* aluminum-silicon-oxygen glass (25 at.% Al, 12.5 at.% Si and 62.5 at.% O), H-for-O substitution, site average: HSE (remark: this method failed its lab check; a learned potential made the glass; HSE06 spreads holes too much in silica) (+1/0) level relative to the valence band maximum 5.01 eV, (+1/0) level's depth below the conduction band minimum 0.73 eV, (0/-1) level relative to the valence band maximum 4.14 eV, (0/-1) level's depth below the conduction band minimum 1.60 eV
* Ge–Se glass (22 at.% Ge and 78 at.% Se): r2SCAN+rVV10 (remark: a learned potential made the glass) mean Born effective charge of germanium 2.33 e, mean Born effective charge of selenium -0.66 e